Calculations on orthorhombic NbTaV (Imma, No. 74) with r2SCAN meta-GGA yield a V/N of 17.0 Å³ per atom.